Computed values

- CoC₄N₂H₄Cl₂, As(C) in a sheet, site fraction 1/8: r2SCAN+rVV10 computed gap between filled and empty levels 0.121 eV
- HgSe in P42/mnm, Ag substituting for Hg, 1 in 16: DFT-PBEsol computed gap between filled and empty levels 0.000 eV
- NiSc₇Cl₁₂ in R3̄, Zr(Sc) (next to 6 Cl), site fraction 1/14: DFT-PBEsol computed gap between filled and empty levels 0.045 eV
- hexagonal-diamond germanium, Be(Ge), x_Be = 6.25%: DFT-r2SCAN computed gap between filled and empty levels 0.000 eV